Simulation summary

At the LDA level, cubic ScNi (space group Pm-3m) shows a calculated band gap of 0.00 eV. At the PBE+D3(BJ) level, trigonal Ga3InTe4 (space group P3m1) (under biaxial strain of +3% in the (0001) plane) shows a volume of 32.1 Å³/atom. According to r2SCAN, tetragonal hafnia (HfO2) (space group P42/nmc) (+0.8% [100] uniaxial strain) has a mean electronic relative permittivity of 4.730 and a long-wavelength refractive index (mean over directions) of 2.175. In the lab, unstrained HfO2 (phase not stated) shows an electronic permittivity of 4 (from refractive index squared) and a refractive index of 1.95 (infrared). At the SevenNet-l3i5 (machine-learned potential) level, Y4PN3 (space group Pm-3m) shows an energy of formation of -1.45 eV/atom. At the r2SCAN level, rhombohedral Hf8C5 (space group R-3m) (under biaxial strain of -2% in the (0001) plane) shows a lattice constant a of 6.412 Å, a lattice constant c of 16.13 Å, a density of 12.91 g/cm³, a mean distance to the nearest neighbour of 2.246 Å, a shortest distance from C to its first shell of neighbours of 2.233 Å and a longest distance from C to its first shell of neighbours of 2.293 Å. According to r²SCAN+rVV10, trigonal WSnSeTe3 (space group P3m1) (remark: doubtful: it includes the strain energy of another functional's geometry) has an energy of formation of -0.02 eV/atom. At the PBE+U level, CrBO3 (space group R-3c) (no spin) (remark: doubtful: it includes the strain energy of another functional's geometry) shows an energy relative to the ferromagnetic start of 3326 meV per Cr atom. According to MACE-MPA-0 (machine-learned potential), monoclinic ZrHf3O8 (space group P2/m) has a volume of 12.9 Å³/atom.